LDA gives rhombohedral cadmium cyanamide (CdCN₂) (space group R3̄m, rhombohedral) a calculated minimum direct band gap of 2.425 eV.
PET-MAD-S 1.6+D3(BJ) (machine-learned potential) predicts that monoclinic tetraarsenic pentasulfide (As₄S₅) (space group P2₁/m, monoclinic) (1 GPa) (remark: without LO-TO splitting) has a maximum zone-center phonon frequency (no LO-TO splitting) of 368 cm^-1.